Computed values

Within r2SCAN+D3(BJ), Kr (P63/mmc) (at 3 GPa) (remark: without LO-TO splitting) is found to have a highest Γ-point phonon frequency of 107 cm-1. Within GGA-PBEsol, CaMg2Sb2 (P-3m1) (remark: without LO-TO splitting) is found to have a highest Γ-point phonon frequency of 244 cm-1. Within GGA-PBEsol, TaScSrBaO6 (Cm) (remark: without LO-TO splitting) is found to have a highest Γ-point phonon frequency of 817 cm-1. Within HSE, SnCdO3 (Cmcm) (remark: without LO-TO splitting) is found to have a highest Γ-point phonon frequency of 679 cm-1. Pb2MnO2Cl2 (I4/mmm) was studied in rVV10 (remark: without LO-TO splitting), where its highest Γ-point phonon frequency equals 421 cm-1. Within HSE, AlWSe4 (C2/m) (remark: without LO-TO splitting) is found to have a highest Γ-point phonon frequency of 340 cm-1. Within GGA-PBEsol, SrRaBr4 (R-3m) (+1% biaxial strain parallel to (0001)) (remark: without LO-TO splitting) is found to have a highest Γ-point phonon frequency of 120 cm-1. ordered Al0.25Sc0.25In0.5N (R-3m) was studied in r²SCAN (remark: without LO-TO splitting), where its highest Γ-point phonon frequency equals 661 cm-1.